* rhombohedral PdCoO2(0001)/cubic TaIr3(111) stack: r²SCAN+rVV10 interfacial work of separation 5.77 J m-2, d_min (film–substrate) 2.73 Å, ΔΦ (film relative to the substrate) -0.733 eV